Calculated properties

| Compound | Space group | Method | Result |
|---|---|---|---|
| C4H7N8NaO3 | P-1, no. 2 | r2SCAN+rVV10 | effective hole mass along a direction 4° from the a axis 3.9 m_e; mh* (4° from b) 24 m_e |
| RbAlTe2 | I4/mcm, no. 140 | r2SCAN+rVV10 | m* of holes parallel to the (001) plane 0.70 m_e; hole effective mass along the c axis 1.0 m_e |
| Cu2MnCl6 | P21/c | r2SCAN+U | hole effective mass along [010] 5.2 m_e; effective hole mass along a direction 7° from the a axis 5.2 m_e; effective hole mass along a direction tilted 7° from the normal to the a–b plane 7.7 m_e |
| Sr2NpHfO6 | C2/m, no. 12 | r2SCAN meta-GGA | hole effective mass along [010] 11 m_e; effective hole mass along a direction tilted 19° from the normal to the a–b plane 17 m_e |
| cesium dibromoiodate(I) (CsIBr2) | R-3m, no. 166 | r2SCAN+rVV10 | m* of holes parallel to the (001) plane 6.5 m_e; hole effective mass along the c axis 1.3 m_e |
| Ge2ON2 | Cmc2_1, no. 36 | r2SCAN meta-GGA | hole effective mass along [010] 2.1 m_e; hole effective mass along the c axis 4.5 m_e; hole effective mass along a 10 m_e |
| Cs2PdBr3F | Amm2, no. 38 | r2SCAN+rVV10 | hole effective mass along a 2.5 m_e; hole effective mass along [010] 24 m_e; hole effective mass along the c axis 24 m_e |
| MgTcCl6 | C2/m, no. 12 | r2SCAN+rVV10 | hole mass along an axis tilted 5° from [101] 1.2 m_e; hole mass along an axis tilted 4° from [10−1] 1.3 m_e |
| CsSmSnS3 | P2_1/m, no. 11 | r2SCAN+rVV10 | hole effective mass along [010] 0.64 m_e; [101] hole mass 2.1 m_e |
| RbTeS3 | P-1 | r2SCAN+rVV10 | hole mass along an axis tilted 5° from [10−1] 1.6 m_e; hole mass along an axis tilted 25° from [1−11] 6.4 m_e; hole mass along an axis tilted 17° from [111] 16 m_e |
| GeN2I2 | C2/m, no. 12 | r2SCAN+rVV10 | hole effective mass along a 0.83 m_e; hole effective mass along [010] 0.90 m_e |
| LiAl(IO3)4 | P-1, no. 2 | r2SCAN+rVV10 | hole effective mass at 26 degrees from the direction perpendicular to the bc plane 3.2 m_e; mh* (20° from c) 4.8 m_e; mh* (18° from b) 6.0 m_e |
| C14H30CuN8O2S2 | P-1 | r2SCAN+rVV10 | mh* (4° from b) 2.0 m_e; hole mass along an axis tilted 16° from [10−1] 18 m_e; hole mass along an axis tilted 24° from [111] 36 m_e |
| C20H36Sn2 | P-1 | r2SCAN+rVV10 | effective hole mass along a direction 7° from the a axis 2.1 m_e; mh* (6° from c) 9.6 m_e; hole effective mass perpendicular to the ac plane 42 m_e |
| RbYbP4O12 | P21/c | r2SCAN meta-GGA | hole effective mass along [010] 38 m_e |
| BaSn3S6 | P2_1/m, no. 11 | r2SCAN+rVV10 | hole effective mass along [010] 1.2 m_e; mh* (5° from c) 2.5 m_e; hole effective mass at 5 degrees from the direction perpendicular to the bc plane 16 m_e |
| Li2Ba4Cd3P6 | Cmcm | r2SCAN+rVV10 | hole effective mass along a 0.28 m_e; hole effective mass along [010] 0.73 m_e; hole effective mass along the c axis 16 m_e |
| CuC4N10H10Cl2 | P-1, no. 2 | r2SCAN+rVV10 | hole mass along an axis tilted 13° from [110] 3.0 m_e; hole mass along an axis tilted 5° from [1−10] 6.8 m_e; effective hole mass along a direction tilted 5° from the normal to the a–b plane 28 m_e |
| K2SnSeS | P2_1/m, no. 11 | r2SCAN+rVV10 | hole effective mass at 18 degrees from the direction perpendicular to the bc plane 1.1 m_e; mh* (18° from c) 1.6 m_e; hole effective mass along [010] 3.7 m_e |
| Ba4ZrN4 | P-1, no. 2 | r2SCAN meta-GGA | hole mass along an axis tilted 31° from [11−1] 0.99 m_e; hole mass along an axis tilted 12° from [101] 1.0 m_e; hole mass along an axis tilted 21° from [1−1−1] 4.2 m_e |
| C16H12Cl2HgN4O2 | P-1, no. 2 | r2SCAN+rVV10 | hole effective mass along a 2.1 m_e; effective hole mass at 4 degrees from the direction perpendicular to the a–c plane 14 m_e |
| Zr2ON2 | Cm, no. 8 | r2SCAN meta-GGA | hole mass along an axis tilted 5° from [10−1] 0.99 m_e; hole effective mass along [010] 1.9 m_e; hole mass along an axis tilted 9° from [101] 5.5 m_e |
| Pb(VO)2(PO4)2 | P2_1/c, no. 14 | r2SCAN+U | effective hole mass along a direction 3° from the a axis 7.9 m_e |
| ScCrO4 | C2221 | r2SCAN+U | hole effective mass along a 3.3 m_e; hole effective mass along the c axis 5.3 m_e; hole effective mass along [010] 6.9 m_e |